Calculations on BaMn4Sn2 in P42/mnm with r2SCAN meta-GGA yield an average volume per atom of 23.1 Å³/atom.
Calculations on RbCr2F6 in Fd-3m with DFT (PBE) yield a volumetric mass density of 3.45 g cm⁻³, a ΔE vs. competing phases of 19 meV atom⁻¹, a cohesive energy (E_coh) of 4.38 eV per atom and a density of states at the Fermi energy of 0.37 per eV per atom.